Relaxed structures from a DFT study of Gd on Zn's site in Zn4SeS3 (P-43m)

They can include metastable forms and reference structures, such as a clean host or a free molecule. Learned potentials proposed many of the starting structures, and made any amorphous part.

A periodic cell (GdS18Se6Zn23, charge +1), relaxed in r2SCAN:
48
Lattice="-5.4591 -5.4591 5.4591 -5.4591 5.4591 5.4591 -5.4591 0 -10.9182" pbc="T T T"
Zn -6.939 1.377 -6.81
S -8.041 -2.556 -5.642
Se -5.425 0.03 -5.486
S -8.216 2.733 -5.439
Zn -9.517 1.38 -4.061
Gd -9.451 -4.016 -4.014
Zn -6.79 -1.329 -4.041
S -2.738 -0.02 -2.75
S -10.891 2.735 -2.761
S -5.465 -2.726 -2.726
S -8.186 -0.003 -2.727
S -5.422 2.685 -2.719
S -11.084 -2.572 -2.591
Zn -12.252 1.382 -1.474
Zn -4.055 -1.399 -1.399
Zn -6.85 1.389 -1.394
Zn -6.785 -4.043 -1.326
Zn -9.504 -1.333 -1.335
Zn -9.527 3.965 -1.321
S -8.183 -2.722 -0.009
Se -10.934 0.028 0.039
Se -5.457 -0.013 -0.012
S -8.176 2.678 0.039
Zn -9.488 -4.061 1.392
Zn -12.243 -1.491 1.389
Zn -6.866 -1.38 1.391
Zn -9.51 1.391 1.444
Zn -4.074 1.409 1.358
Zn -6.859 4.042 1.407
S -5.48 -2.719 2.716
S -8.188 -0.011 2.74
S -2.729 0.03 2.681
S -5.46 2.699 2.714
S -13.485 -0.182 2.893
Zn -6.919 -4.027 3.998
Zn -4.1 -1.327 3.968
Zn -4.046 4.008 4.006
Zn -9.52 -1.399 4.05
Zn -6.866 1.396 4.055
Se -5.571 5.36 5.346
S -8.195 -2.723 5.445
Se -10.897 -0.03 5.491
Se -5.464 0.001 5.452
S -8.208 2.707 5.451
Zn -6.942 -1.328 6.822
Zn -9.541 1.413 6.863
Zn -6.913 4.009 6.869
S -8.222 0.03 8.199

A periodic cell (GdS18Se6Zn23, charge -1), relaxed in r2SCAN with forces of up to 0.12 eV/Å left:
48
Lattice="-5.4591 -5.4591 5.4591 -5.4591 5.4591 5.4591 -5.4591 0 -10.9182" pbc="T T T"
Zn -6.913 1.37 -6.845
S -7.946 -2.56 -5.696
Se -5.38 0.046 -5.508
S -8.214 2.715 -5.487
Se -10.917 0.008 -5.449
Zn -9.498 1.417 -4.054
Zn -6.771 -1.343 -4.015
Gd -9.298 -3.984 -3.949
S -8.126 0.092 -2.758
S -10.905 2.714 -2.75
S -11.194 -2.616 -2.701
S -2.724 -0.055 -2.697
S -5.408 2.668 -2.692
Zn -8.979 -1.937 -1.841
Zn -7.24 -3.709 -1.681
Zn -4.039 -1.43 -1.363
Zn -12.194 1.277 -1.444
Zn -6.852 1.429 -1.362
Zn -9.506 3.931 -1.327
Se -10.798 -0.123 -0.11
Se -5.465 -0.026 0.016
S -8.175 2.669 0.085
S -8.142 -2.67 0.305
Zn -12.146 -1.525 1.285
Zn -9.563 1.301 1.381
Zn -4.085 1.417 1.357
Zn -6.828 4.101 1.36
Zn -9.469 -4.088 1.464
Zn -6.828 -1.334 1.554
S -2.758 0.023 2.687
S -10.819 2.746 2.701
S -5.472 2.722 2.706
S -5.446 -2.737 2.802
S -13.459 -0.374 2.812
S -8.198 0.042 2.811
Zn -6.932 -4.043 4.046
Zn -4.068 -1.346 4.02
Zn -4.073 4.03 4.029
Zn -9.619 -1.321 4.086
Zn -6.865 1.44 4.085
S -8.26 -2.697 5.416
Se -11.056 0.113 5.374
Se -5.583 5.363 5.396
S -8.217 2.696 5.512
Zn -6.996 -1.332 6.803
Zn -9.634 1.366 6.829
Zn -6.908 4.008 6.899
S -8.265 0.035 8.183

A periodic cell (GdS18Se6Zn23, charge -3), relaxed in r2SCAN with forces of up to 0.12 eV/Å left:
48
Lattice="-5.4591 -5.4591 5.4591 -5.4591 5.4591 5.4591 -5.4591 0 -10.9182" pbc="T T T"
Zn -6.924 1.382 -6.928
S -7.911 -2.353 -5.637
Se -5.289 0.119 -5.609
S -8.182 2.639 -5.468
Gd -9.253 -4.066 -4.088
Zn -6.666 -1.181 -4.081
Zn -9.55 1.438 -4.018
Zn -12.386 3.884 -3.95
S -11.212 -2.63 -2.816
S -8.113 0.071 -2.768
S -2.722 -0.087 -2.741
S -10.989 2.595 -2.665
S -5.391 2.627 -2.691
Zn -7.342 -3.65 -1.795
Zn -9.089 -1.929 -1.838
Zn -4.05 -1.432 -1.389
Zn -6.854 1.399 -1.362
Zn -9.541 3.875 -1.436
Zn -12.688 0.909 -0.874
Zn -14.414 -0.734 -0.772
Se -10.641 -0.216 -0.141
Se -0.272 -0.15 -0.005
Se -5.464 -0.044 0.025
S -8.183 2.668 0.043
S -8.059 -2.687 0.322
Zn -12.116 -1.547 1.25
Zn -9.424 -4.073 1.447
Zn -9.527 1.29 1.356
Zn -4.145 1.465 1.397
Zn -6.78 4.034 1.353
Zn -6.797 -1.349 1.603
S -2.777 0.018 2.639
S -10.832 2.768 2.636
S -5.445 2.781 2.731
S -5.413 -2.759 2.838
S -13.441 -0.423 2.798
S -8.196 0.034 2.823
Zn -6.933 -4.094 4.031
Zn -4.058 -1.29 4.036
Zn -6.834 1.503 4.019
Zn -9.642 -1.324 4.086
Se -11.118 0.109 5.316
S -8.297 -2.747 5.352
Se -5.483 0.04 5.433
S -8.256 2.686 5.469
Zn -7.033 -1.348 6.699
Zn -9.675 1.336 6.76
S -8.289 0.014 7.962

A periodic cell (GdS18Se6Zn23, charge -2, atomic moments summing to 0.6 μB), relaxed in r2SCAN with forces of up to 0.14 eV/Å left:
48
Lattice="-5.4591 -5.4591 5.4591 -5.4591 5.4591 5.4591 -5.4591 0 -10.9182" pbc="T T T"
Zn -6.857 1.318 -6.812
S -7.944 -2.637 -5.893
Se -10.877 -0.017 -5.452
S -8.194 2.722 -5.531
Se -5.534 -0.084 -5.368
Zn -4.086 1.325 -4.051
Zn -9.47 1.458 -4.082
Gd -9.191 -3.914 -3.932
Zn -7.18 -1.616 -3.795
S -10.878 2.753 -2.797
S -11.149 -2.653 -2.663
S -2.741 -0.024 -2.69
S -8.156 0.268 -2.661
Zn -8.956 -1.898 -1.906
Zn -7.223 -3.789 -1.613
Zn -12.161 1.254 -1.544
Zn -4.047 -1.427 -1.365
Zn -6.835 1.541 -1.335
Zn -9.564 3.994 -1.29
Se -10.812 -0.101 -0.098
Se -5.483 -0.01 0.01
S -8.192 2.723 0.117
S -8.198 -2.682 0.27
Zn -12.159 -1.524 1.286
Zn -4.083 1.421 1.35
Zn -1.412 -1.405 1.41
Zn -9.568 1.324 1.389
Zn -6.849 4.122 1.394
Zn -6.874 -1.344 1.515
S -5.464 -2.72 2.749
S -2.742 0.046 2.656
S -5.465 2.735 2.708
S -10.828 -2.756 2.765
S -13.445 -0.418 2.84
S -8.177 0.057 2.813
S -10.81 2.709 2.754
Zn -6.897 -4.047 4.032
Zn -4.049 -1.359 3.965
Zn -9.578 -1.31 4.086
Zn -6.833 1.429 4.105
S -8.234 -2.709 5.407
Se -11.034 0.096 5.398
Se -5.519 5.423 5.396
S -8.191 2.713 5.509
Zn -6.932 -1.391 6.809
Zn -9.604 1.38 6.826
S -8.242 -0.004 8.118
Zn -9.516 -1.403 9.477

A periodic cell (GdS18Se6Zn23, atomic moments summing to 0.6 μB), relaxed in r2SCAN:
48
Lattice="-5.4591 -5.4591 5.4591 -5.4591 5.4591 5.4591 -5.4591 0 -10.9182" pbc="T T T"
Zn -6.949 1.345 -6.842
S -7.964 -2.556 -5.721
Se -5.392 0.031 -5.513
S -8.22 2.708 -5.479
Zn -6.774 -1.339 -4.06
Zn -9.503 1.39 -4.068
Gd -9.244 -3.843 -3.864
S -8.156 0.021 -2.762
S -10.9 2.71 -2.775
S -11.199 -2.6 -2.651
S -2.707 -0.049 -2.714
S -5.407 2.667 -2.729
Zn -6.954 -3.964 -1.451
Zn -9.373 -1.563 -1.509
Zn -12.22 1.305 -1.491
Zn -4.052 -1.425 -1.393
Zn -6.856 1.403 -1.403
Zn -9.517 3.932 -1.356
Se -10.841 -0.08 -0.066
Se -5.472 -0.026 -0.005
Se -0.016 -0.011 0.018
S -8.175 2.67 0.046
S -8.153 -2.727 0.118
Zn -12.201 -1.537 1.311
Zn -9.461 -4.098 1.437
Zn -9.528 1.345 1.397
Zn -4.091 1.414 1.359
Zn -6.842 4.057 1.378
Zn -6.855 -1.376 1.47
S -2.755 0.012 2.663
S -10.89 2.722 2.703
S -5.464 2.725 2.722
S -5.469 -2.742 2.752
S -13.461 -0.304 2.835
S -8.197 0.009 2.764
Zn -9.565 -1.377 4.049
Zn -4.09 -1.346 3.978
Zn -4.078 4.056 4.048
Zn -6.881 -4.074 4.062
Zn -6.861 1.41 4.063
S -8.238 -2.73 5.413
Se -10.97 0.037 5.42
Se -5.464 -0.011 5.457
S -8.198 2.708 5.469
Zn -7 -1.338 6.791
Zn -9.577 1.405 6.835
Zn -6.88 4.034 6.854
S -8.255 0.031 8.175

A periodic cell (GdS18Se6Zn23, charge -1), relaxed in r2SCAN:
48
Lattice="-5.4591 -5.4591 5.4591 -5.4591 5.4591 5.4591 -5.4591 0 -10.9182" pbc="T T T"
Zn -6.918 1.31 -6.746
S -8.031 -2.636 -5.735
S -8.224 2.76 -5.481
Se -5.558 -0.089 -5.361
Se -10.901 -0.004 -5.449
Zn -4.109 1.314 -4.063
Zn -9.516 1.468 -4.064
Gd -9.396 -3.985 -3.949
Zn -7.21 -1.767 -3.634
S -2.72 -0.011 -2.735
S -8.161 0.211 -2.717
S -10.911 2.753 -2.744
S -11.205 -2.627 -2.615
Zn -9.121 -1.745 -1.755
Zn -7.184 -3.7 -1.716
Zn -12.193 1.293 -1.467
Zn -3.993 -1.393 -1.376
Zn -6.822 1.494 -1.371
Zn -9.583 3.99 -1.243
Se -10.814 -0.107 -0.097
Se -5.463 -0.018 -0.017
S -8.164 2.703 0.077
S -8.199 -2.736 0.188
Zn -12.185 -1.478 1.326
Zn -4.082 1.412 1.346
Zn -6.855 -1.369 1.444
Zn -1.433 -1.425 1.422
Zn -9.514 1.303 1.36
Zn -6.819 4.12 1.357
S -10.844 -2.742 2.747
S -5.454 -2.716 2.726
S -2.75 0.037 2.678
S -10.72 2.707 2.74
S -5.47 2.719 2.688
S -8.162 0.008 2.768
S -13.518 -0.31 2.864
Zn -6.917 -4.013 3.993
Zn -4.074 -1.347 3.98
Zn -4.065 4.035 3.988
Zn -9.572 -1.314 4.084
Zn -6.85 1.414 4.063
Se -5.585 5.373 5.333
S -8.226 -2.704 5.419
Se -11.022 0.099 5.367
S -8.181 2.705 5.489
Zn -6.973 -1.336 6.811
Zn -9.605 1.377 6.793
S -8.25 0.041 8.157

A periodic cell (GdS18Se6Zn23, charge -1), relaxed in r2SCAN:
48
Lattice="-5.4591 -5.4591 5.4591 -5.4591 5.4591 5.4591 -5.4591 0 -10.9182" pbc="T T T"
Zn -6.902 1.332 -6.767
S -8.003 -2.605 -5.724
S -8.207 2.751 -5.474
Se -5.504 -0.051 -5.382
Se -10.9 0.004 -5.436
Zn -9.507 1.466 -4.06
Gd -9.361 -3.964 -3.959
Zn -4.076 1.345 -4.025
Zn -7.034 -1.59 -3.785
S -2.722 -0.015 -2.705
S -8.151 0.195 -2.719
S -10.907 2.744 -2.739
S -11.191 -2.616 -2.63
Zn -7.234 -3.638 -1.755
Zn -9.05 -1.801 -1.798
Zn -12.19 1.287 -1.456
Zn -4.004 -1.402 -1.358
Zn -6.829 1.49 -1.355
Zn -9.553 3.983 -1.271
Se -10.808 -0.104 -0.092
Se -5.465 -0.018 0.002
S -8.165 2.709 0.088
S -8.179 -2.718 0.23
Zn -12.17 -1.479 1.33
Zn -1.446 -1.432 1.446
Zn -9.513 1.303 1.369
Zn -4.089 1.419 1.359
Zn -6.819 4.128 1.373
Zn -6.845 -1.366 1.482
S -2.752 0.045 2.693
S -10.737 2.72 2.733
S -5.47 2.727 2.709
S -10.848 -2.742 2.771
S -5.456 -2.721 2.769
S -8.159 0.022 2.79
S -13.502 -0.308 2.851
Zn -6.924 -4.018 4.035
Zn -4.076 -1.336 3.994
Zn -4.062 4.034 4.016
Zn -9.578 -1.301 4.102
Zn -6.851 1.428 4.088
S -8.239 -2.696 5.436
Se -11.031 0.111 5.382
Se -5.585 5.366 5.371
S -8.195 2.703 5.514
Zn -6.975 -1.334 6.819
Zn -9.62 1.374 6.824
S -8.252 0.037 8.175

A periodic cell (GdS18Se6Zn23, charge -1), relaxed in r2SCAN:
48
Lattice="-5.4591 -5.4591 5.4591 -5.4591 5.4591 5.4591 -5.4591 0 -10.9182" pbc="T T T"
Zn -6.905 1.334 -6.783
S -7.996 -2.598 -5.766
S -8.209 2.755 -5.484
Se -5.527 -0.063 -5.384
Se -10.905 -0.002 -5.441
Zn -4.086 1.34 -4.059
Zn -9.502 1.457 -4.069
Gd -9.296 -4.003 -3.989
Zn -7.049 -1.597 -3.795
S -10.906 2.75 -2.763
S -11.151 -2.667 -2.651
S -2.732 -0.005 -2.72
S -8.159 0.205 -2.708
Zn -8.922 -1.92 -1.929
Zn -7.08 -3.799 -1.6
Zn -12.182 1.292 -1.471
Zn -4.006 -1.397 -1.366
Zn -6.832 1.495 -1.363
Zn -9.578 3.967 -1.261
Se -10.823 -0.099 -0.094
Se -5.466 -0.011 -0.007
S -8.169 2.706 0.088
S -8.187 -2.713 0.197
Zn -12.171 -1.477 1.32
Zn -1.437 -1.418 1.423
Zn -9.531 1.302 1.358
Zn -4.082 1.42 1.351
Zn -6.843 4.114 1.385
Zn -6.851 -1.361 1.464
S -5.459 -2.722 2.745
S -2.753 0.041 2.679
S -10.75 2.713 2.738
S -5.468 2.727 2.7
S -10.845 -2.747 2.753
S -8.165 0.024 2.775
S -13.488 -0.332 2.886
Zn -6.925 -4.012 4.02
Zn -4.084 -1.334 3.982
Zn -4.062 4.042 4.007
Zn -9.567 -1.316 4.074
Zn -6.846 1.418 4.075
S -8.235 -2.693 5.426
Se -11.008 0.085 5.4
Se -5.58 5.386 5.353
S -8.188 2.704 5.496
Zn -6.943 -1.368 6.834
Zn -9.591 1.379 6.828
S -8.235 0.025 8.162

A periodic cell (GdS36Se12Zn47, charge +1), relaxed in r2SCAN with forces of up to 0.10 eV/Å left:
96
Lattice="5.4591 10.9182 5.4591 5.4591 5.4591 -10.9182 -5.4591 10.9182 -5.4591" pbc="T T T"
Zn 1.38 14.88 -12.244
Se 0.002 10.918 -10.918
S 2.763 13.613 -10.888
Se 0.008 16.377 -10.922
S 2.737 19.111 -10.914
Zn 3.958 9.591 -9.537
Zn 1.403 12.313 -9.522
Zn -1.405 14.97 -9.54
Zn 4.071 14.975 -9.498
Zn 1.408 17.775 -9.509
Zn 4.067 20.454 -9.508
S 2.692 10.949 -8.158
S 5.466 13.637 -8.181
S 0.033 13.672 -8.229
S 2.744 16.386 -8.191
S 5.459 19.111 -8.192
S 2.722 21.838 -8.189
S 5.451 24.549 -8.179
S 5.269 8.345 -8.021
Zn -1.316 12.288 -6.956
Zn 1.378 9.51 -6.864
Zn 1.415 14.988 -6.868
Zn 6.849 14.977 -6.856
Zn 4.071 17.784 -6.856
Zn 9.471 17.81 -6.904
Zn 1.389 20.438 -6.867
Zn 6.843 20.441 -6.871
Zn 3.961 6.826 -6.775
Zn 6.871 9.591 -6.775
Zn 4.052 12.336 -6.846
Zn 4.043 23.216 -6.848
S -2.563 13.807 -5.65
Se -0.002 5.458 -5.457
Se -0.004 10.916 -5.452
S 8.178 13.64 -5.454
S 2.715 13.652 -5.455
Se 0.04 16.417 -5.48
Se 5.458 16.378 -5.456
S 2.736 19.119 -5.474
S 8.173 19.11 -5.463
S 2.688 8.21 -5.427
Se 5.439 10.958 -5.417
Zn 1.393 6.853 -4.056
Zn -1.328 9.422 -4.08
Zn 1.407 12.314 -4.052
Zn 4.051 14.978 -4.069
Zn 1.429 17.795 -4.065
Zn 6.85 17.774 -4.056
Zn 4.064 20.428 -4.081
Zn 4.047 9.528 -4.047
Zn 6.852 12.337 -4.029
Gd -3.991 12.414 -3.993
Zn 9.475 14.934 -4.02
Zn -1.316 15.05 -4.047
S 2.758 5.49 -2.767
S -2.728 5.454 -2.726
S 0.028 8.154 -2.696
S 5.461 8.195 -2.743
S 2.727 10.926 -2.715
S 0.003 13.651 -2.722
S 5.443 13.66 -2.721
S -2.72 16.375 -2.719
S 2.728 16.378 -2.736
S 8.171 16.371 -2.723
S 0.005 19.101 -2.739
S 5.453 19.104 -2.735
S 2.737 21.832 -2.745
S -2.582 10.743 -2.581
Zn 1.379 4.132 -1.501
Zn -1.394 6.832 -1.394
Zn 4.07 6.878 -1.407
Zn 1.418 9.515 -1.39
Zn 4.061 12.323 -1.387
Zn 1.409 14.995 -1.392
Zn 6.837 14.969 -1.394
Zn -1.379 17.784 -1.379
Zn 4.068 17.756 -1.415
Zn 1.44 20.393 -1.442
Zn -1.322 12.327 -1.322
Se 0.008 5.442 0.009
S 2.735 8.179 0.007
Se 0.04 10.899 0.04
Se 5.461 10.919 0
S 8.182 13.645 -0.003
S 2.726 13.652 0
Se 0.01 16.383 0.011
S 2.738 19.089 -0.006
Zn 1.406 6.855 1.407
Zn 4.061 9.518 1.391
Zn 1.414 12.329 1.414
Zn 6.861 12.315 1.395
Zn 4.046 14.982 1.384
Zn 1.411 17.774 1.412
S 2.724 10.911 2.725
S 5.452 13.651 2.715
Se 5.372 10.827 5.372

A periodic cell (GdS36Se12Zn47, charge -1), relaxed in r2SCAN:
96
Lattice="5.4591 10.9182 5.4591 5.4591 5.4591 -10.9182 -5.4591 10.9182 -5.4591" pbc="T T T"
Zn 1.923 19.895 -12.697
Zn 3.678 18.122 -12.589
Zn 4.072 23.242 -12.28
Zn 1.38 14.835 -12.233
Se 0.009 10.907 -10.898
Se 5.468 10.881 -10.894
S -2.735 13.649 -10.87
S 2.767 13.581 -10.869
Se 0.038 16.37 -10.909
Se 5.451 21.8 -10.891
S 2.744 19.124 -10.585
Zn 4.121 15.02 -9.566
Zn 6.776 17.714 -9.58
Zn 3.949 9.553 -9.539
Zn 1.424 12.293 -9.495
Zn 6.858 12.327 -9.492
Zn -1.366 14.984 -9.512
Zn 6.846 23.199 -9.515
Zn 1.389 17.747 -9.399
Zn 4.083 20.469 -9.364
S 0.051 13.65 -8.213
S 5.439 13.639 -8.192
S 2.751 16.317 -8.158
S 8.133 16.346 -8.221
S 8.185 21.812 -8.175
S 5.432 24.519 -8.17
S 5.166 8.266 -8.083
S 2.703 10.924 -8.149
S 5.496 19.071 -8.143
S 2.701 21.87 -8.116
Zn -1.307 12.262 -6.949
Zn 6.847 14.934 -6.855
Zn 4.063 17.738 -6.857
Zn 9.455 17.732 -6.899
Zn 3.97 6.802 -6.777
Zn 1.409 9.484 -6.847
Zn 4.139 12.242 -6.801
Zn 1.438 14.946 -6.824
Zn 1.385 20.409 -6.849
Zn 6.852 20.412 -6.843
Zn 4.035 23.232 -6.807
S -2.541 13.788 -5.69
Se 5.58 10.775 -5.572
S 2.762 13.597 -5.462
Se 10.815 16.266 -5.521
Se 0.019 16.37 -5.471
S 2.737 19.082 -5.461
S 8.165 19.067 -5.467
S 2.702 8.18 -5.41
Se 0.001 10.885 -5.444
S 8.151 13.604 -5.434
Se 5.449 16.331 -5.444
Zn 1.411 6.827 -4.054
Zn -1.316 9.334 -4.113
Zn 4.13 9.555 -4.108
Zn 6.779 12.218 -4.096
Zn 1.454 12.282 -4.05
Zn 1.406 17.747 -4.069
Zn 6.847 17.731 -4.057
Zn 4.066 20.398 -4.074
Zn 4.056 14.921 -4.042
Zn 9.46 14.91 -4.03
Zn -1.354 14.991 -3.982
Gd -3.882 12.414 -3.915
S 0.119 13.656 -2.753
S 2.754 5.468 -2.745
S 0.048 8.11 -2.697
S 5.417 8.18 -2.688
S 2.749 10.873 -2.726
S 5.449 13.595 -2.713
S 8.155 16.326 -2.7
S 2.741 16.355 -2.735
S 0.008 19.078 -2.743
S 5.467 19.082 -2.728
S 2.736 21.8 -2.733
S -2.596 10.544 -2.635
Zn 1.378 4.102 -1.473
Zn -1.391 6.818 -1.39
Zn 4.041 6.868 -1.358
Zn 1.347 9.573 -1.36
Zn 4.038 12.282 -1.387
Zn 6.825 14.925 -1.381
Zn 1.435 14.962 -1.374
Zn 4.073 17.729 -1.42
Zn 1.397 20.392 -1.422
Se -0.13 11.024 -0.129
S 2.692 8.198 0.001
Se 5.45 10.896 0.025
S 2.728 13.615 0.025
Se 5.45 16.347 0.016
S 2.722 19.039 -0.036
Zn 4.037 9.488 1.407
Zn 6.851 12.293 1.415
Zn 4.038 14.946 1.405
S 2.772 5.535 2.723
S 5.44 13.619 2.743

A periodic cell (GdS36Se12Zn47, atomic moments summing to 0.5 μB), relaxed in r2SCAN:
96
Lattice="5.4591 10.9182 5.4591 5.4591 5.4591 -10.9182 -5.4591 10.9182 -5.4591" pbc="T T T"
Zn 3.989 17.868 -12.362
Zn 1.376 14.864 -12.256
S 2.765 13.6 -10.899
Se 0.014 16.389 -10.949
S 2.744 19.105 -10.82
Zn 3.935 9.575 -9.578
Zn -1.393 14.981 -9.555
Zn 1.404 12.303 -9.55
Zn 4.091 14.991 -9.544
Zn 1.401 17.768 -9.485
Zn 4.072 20.452 -9.481
S 0.049 13.668 -8.255
S 2.687 10.944 -8.186
S 5.457 13.645 -8.204
S 2.744 16.361 -8.201
S 5.476 19.094 -8.202
S 2.714 21.85 -8.195
S 5.45 24.544 -8.203
S 5.165 8.321 -8.066
Zn 6.998 9.407 -6.955
Zn -1.3 12.283 -6.985
Zn 1.387 9.512 -6.877
Zn 4.087 12.285 -6.865
Zn 1.425 14.969 -6.867
Zn 6.853 14.97 -6.878
Zn 4.063 17.773 -6.887
Zn 1.391 20.436 -6.88
Zn 6.846 20.429 -6.886
Zn 4.037 23.231 -6.876
Zn 3.932 6.812 -6.81
S -2.534 13.817 -5.73
Se -0.003 10.912 -5.465
Se 5.522 10.867 -5.527
S 2.744 13.625 -5.48
S 8.177 13.649 -5.468
Se 0.039 16.397 -5.481
Se 5.448 16.365 -5.48
Se 10.899 16.357 -5.476
S 2.741 19.113 -5.493
S 8.16 19.089 -5.494
Se 5.456 21.834 -5.485
S 2.682 8.2 -5.444
Zn 1.398 6.835 -4.084
Zn -1.316 9.386 -4.108
Zn 4.085 9.528 -4.114
Zn 1.427 12.31 -4.066
Zn 6.835 12.299 -4.096
Zn 4.051 14.964 -4.077
Zn 9.499 14.956 -4.066
Zn 1.427 17.794 -4.083
Zn 6.836 17.761 -4.084
Zn 4.06 20.428 -4.09
Zn -1.353 15.018 -4.037
Gd -3.831 12.543 -3.863
S 2.758 5.491 -2.781
S 2.743 10.9 -2.755
S 5.447 13.629 -2.752
S 2.735 16.378 -2.753
S 8.154 16.35 -2.751
S 0.019 19.116 -2.753
S 2.736 21.827 -2.754
S 0.039 8.127 -2.72
S 5.449 8.195 -2.743
S 0.045 13.654 -2.75
S 5.457 19.105 -2.749
S -2.575 10.637 -2.606
Zn 1.381 4.128 -1.511
Zn -1.39 6.825 -1.407
Zn 4.07 6.873 -1.403
Zn 1.395 9.527 -1.415
Zn 4.047 12.309 -1.421
Zn 1.414 14.988 -1.409
Zn 6.835 14.95 -1.419
Zn -1.383 17.816 -1.403
Zn 4.061 17.762 -1.43
Zn 1.403 20.43 -1.422
Se -0.018 10.947 -0.051
Se 0.014 5.435 0.004
S 2.728 8.194 -0.019
Se 5.456 10.918 -0.014
S 2.729 13.641 -0.015
S 8.184 13.648 -0.01
Se -0.007 16.375 -0.012
Se 5.452 16.363 -0.017
S 2.727 19.079 -0.03
Zn 1.409 6.879 1.394
Zn 4.057 9.515 1.381
Zn 1.391 12.297 1.364
Zn 6.859 12.311 1.385
Zn 4.047 14.963 1.379
Zn 1.399 17.754 1.385
S 2.763 5.518 2.706
S 2.72 10.91 2.705
S 5.452 13.641 2.712
S 2.734 16.366 2.719
Zn 4.042 12.306 4.03

A periodic cell (GdS18Se6Zn23, charge -1), relaxed in r2SCAN:
48
Lattice="-5.4591 -5.4591 5.4591 -5.4591 5.4591 5.4591 -5.4591 0 -10.9182" pbc="T T T"
Zn -6.94 1.353 -6.749
S -8.066 -2.618 -5.762
Se -10.91 0.05 -5.457
S -8.241 2.824 -5.496
Se -5.59 -0.055 -5.365
Zn -4.139 1.371 -4.107
Zn -9.532 1.538 -4.074
Gd -9.409 -3.93 -3.926
Zn -7.332 -1.787 -3.583
S -2.753 0.045 -2.762
S -10.94 2.819 -2.766
S -8.164 0.312 -2.736
S -11.24 -2.593 -2.619
Zn -9.134 -1.68 -1.808
Zn -7 -3.829 -1.538
Zn -12.216 1.344 -1.491
Zn -4.038 -1.342 -1.41
Zn -6.841 1.578 -1.392
Zn -9.612 4.051 -1.261
Se -10.815 -0.044 -0.12
Se -0.136 -0.016 -0.144
Se -5.488 0.045 -0.038
S -8.211 -2.7 0.124
S -8.182 2.777 0.069
Zn -12.2 -1.404 1.294
Zn -9.528 1.368 1.347
Zn -4.092 1.458 1.334
Zn -1.452 -1.354 1.397
Zn -6.881 -1.328 1.406
Zn -6.844 4.154 1.378
S -10.858 -2.676 2.712
S -5.483 -2.663 2.705
S -8.168 0.061 2.742
S -2.771 0.083 2.669
S -10.778 2.745 2.723
S -5.475 2.765 2.687
S -13.506 -0.249 2.877
Zn -6.936 -3.97 3.973
Zn -9.554 -1.288 4.035
Zn -4.091 -1.306 3.971
Zn -6.862 1.463 4.06
S -8.237 -2.662 5.399
Se -10.979 0.101 5.395
S -8.206 2.771 5.46
Zn -6.972 -1.303 6.791
Zn -9.597 1.455 6.801
S -8.256 0.082 8.125
Zn -9.534 -1.358 9.436

A periodic cell (GdS18Se6Zn23, charge +1), relaxed in HSE06 with forces of up to 0.19 eV/Å left:
48
Lattice="-5.4591 -5.4591 5.4591 -5.4591 5.4591 5.4591 -5.4591 0 -10.9182" pbc="T T T"
Zn -6.94 1.381 -6.809
S -8.039 -2.553 -5.635
Se -5.42 0.038 -5.503
S -8.214 2.737 -5.435
Zn -6.775 -1.315 -4.05
Zn -9.52 1.381 -4.065
Gd -9.465 -4.028 -4.024
S -2.738 -0.022 -2.751
S -10.889 2.74 -2.763
S -5.476 -2.727 -2.726
S -8.193 -0.009 -2.736
S -5.418 2.677 -2.72
S -11.081 -2.566 -2.59
Zn -12.251 1.386 -1.474
Zn -4.061 -1.398 -1.4
Zn -6.851 1.383 -1.396
Zn -6.778 -4.052 -1.316
Zn -9.511 -1.319 -1.323
Zn -9.524 3.962 -1.319
S -8.186 -2.724 -0.015
Se -10.949 0.038 0.044
Se -5.458 -0.014 -0.008
S -8.174 2.672 0.04
Zn -9.487 -4.067 1.387
Zn -12.239 -1.494 1.392
Zn -6.868 -1.381 1.391
Zn -9.516 1.392 1.445
Zn -4.075 1.409 1.356
Zn -6.856 4.043 1.404
S -5.478 -2.718 2.719
S -8.189 -0.01 2.741
S -2.724 0.033 2.678
S -5.463 2.697 2.714
S -13.489 -0.179 2.891
Zn -6.916 -4.032 3.998
Zn -4.098 -1.321 3.965
Zn -4.049 4.005 4.006
Zn -9.521 -1.4 4.052
Zn -6.861 1.391 4.06
Se -5.568 5.36 5.346
S -8.189 -2.726 5.444
S -8.212 2.706 5.447
Se -10.887 -0.029 5.497
Se -5.459 -0.009 5.46
Zn -6.947 -1.325 6.823
Zn -9.54 1.414 6.864
Zn -6.912 4.007 6.865
S -8.222 0.033 8.207

A periodic cell (GdS18Se6Zn23, net moment 1 μB), relaxed in HSE06 with forces of up to 0.10 eV/Å left:
48
Lattice="-5.4591 -5.4591 5.4591 -5.4591 5.4591 5.4591 -5.4591 0 -10.9182" pbc="T T T"
Zn -6.946 1.344 -6.836
S -7.96 -2.552 -5.719
Se -5.393 0.033 -5.513
S -8.221 2.712 -5.476
Zn -6.771 -1.336 -4.054
Zn -9.51 1.386 -4.078
Gd -9.271 -3.869 -3.885
S -8.157 0.031 -2.763
S -10.895 2.712 -2.777
S -2.712 -0.048 -2.713
S -5.41 2.66 -2.725
S -11.199 -2.59 -2.644
Zn -9.368 -1.556 -1.503
Zn -12.216 1.306 -1.491
Zn -6.949 -3.961 -1.443
Zn -4.054 -1.423 -1.39
Zn -6.852 1.396 -1.393
Zn -9.521 3.934 -1.348
Se -10.841 -0.074 -0.069
Se -5.467 -0.03 -0.004
S -8.173 2.669 0.049
S -8.156 -2.722 0.127
Zn -12.19 -1.535 1.306
Zn -9.467 -4.103 1.432
Zn -9.528 1.338 1.396
Zn -4.09 1.413 1.353
Zn -6.841 4.062 1.378
Zn -6.848 -1.369 1.466
S -2.751 0.016 2.66
S -10.884 2.722 2.702
S -5.462 2.722 2.716
S -5.473 -2.739 2.754
S -13.452 -0.308 2.841
S -8.191 0.009 2.767
Zn -9.566 -1.376 4.048
Zn -4.088 -1.344 3.973
Zn -4.082 4.052 4.047
Zn -6.885 -4.072 4.06
Zn -6.856 1.411 4.065
S -8.234 -2.725 5.414
Se -10.962 0.034 5.423
Se -5.466 -0.021 5.451
S -8.201 2.706 5.47
Se -5.494 5.434 5.456
Zn -7.001 -1.331 6.792
Zn -9.581 1.405 6.836
Zn -6.88 4.031 6.853
S -8.26 0.034 8.181
